Within PBE0-D3(BJ) on r2SCAN+rVV10 geometries, the reaction La-O + HCl → La-Cl + H-O of one molecule with one La-O bond in glassy La₂Hf₂O₇ (scissile La–O bond of 2.41 Å, picked for low TS and product energy, attacked La bound to 6 O, leaving O bound to 1 Hf and 2 La at angles of 86° and 117° to the bond) (remark: the same calculation in r2SCAN+rVV10 missed its lab check on reaction energies; a learned potential made the glass; other bonds change too; the search is unsure in glasses with a metal; the molecule falls apart with no barrier; the attacked bond doesn't fully break; the energy may include a settling of the glass) is found to have a ΔrE relative to the infinitely separated molecule and glass, negative if exoergic of -2.44 eV.